Simulation summary

HSE06 hybrid DFT gives Fe2Co [Fd-3m] (on the lattice of Fe2Pd) (remark: doubtful; without LO-TO splitting) a highest-frequency Γ mode without LO–TO splitting of 419 cm⁻¹.